With r2SCAN ΔSCF on r2SCAN+rVV10 geometries, we obtain for a C atom (bonded to H and 2 O) of intact adsorbed HCOOH on amorphous InGaZnO<sub>4</sub> surface at a coverage of 6.9 OH per nm² (coverage 0.86 per nm²) (remark: its lab check passed, but had no case like this; one small patch, and a learned potential made the glass; the surface is metastable, as it has a lower form; less sure, as electrons probably drifted into a level that the hole pulls down) a core-level C 1s binding energy (from the vacuum level of the adsorbate-free surface, calibrated to one measured line) of 294.05 eV.
Calculations on a surface O atom (bonded to Si, and to Hf of the adsorbate; 0.3 Å below the adsorbate-free surface's top heavy atom) beside the adsorbed product of the step O-HfBr3* + H2O → O-HfBr2(OH)* + HBr (earlier: HfBr4 binds at O-H and loses Br as HBr) on (101) surface of α-cristobalite SiO<sub>2</sub> with a single-silanol density of 4.9 nm⁻² (coverage 0.61 per nm²) with r2SCAN ΔSCF on r2SCAN+rVV10 geometries (remark: its lab check passed, but had no case like this; the product may have lower forms) yield a core-level O 1s binding energy (from the vacuum level of the adsorbate-free surface, calibrated to one measured line) of 537.01 eV, a core-level O 1s binding-energy shift (relative to the substrate's own line) of -0.96 eV, an initial-state part of the O 1s shift (relative to the substrate's own line) of -0.35 eV and a final-state (screening) part of the O 1s shift (relative to the substrate's own line) of -0.61 eV.